rhombohedral CrNb₂AlC₃ in R3m
functional: PET-OMat-S (machine-learned potential)
isotropic shear modulus μ (Hill approximation): 106.5 GPa
Young's modulus (Voigt–Reuss–Hill average): 276.2 GPa
elastic modulus C11: 399.0 GPa
elastic modulus C12: 190.0 GPa
elastic modulus C13: 137.9 GPa
elastic modulus C33: 328.0 GPa